{"compound": "slab of GaN(0001) passivated with OH on ¾ of its uppermost Ga atoms and H₂O on the remaining ¼, at an added HCl coverage of 5.7 per nm²", "system": "1.05 nm² cell", "method": "HSE06//r2SCAN+rVV10", "remark": "a rebuilt layer, which a real surface needn't reach; the polar slab has an unscreened field; the starting surface has a lower form", "lowest empty level of the top half of the slab, measured from vacuum [eV]": -4.25}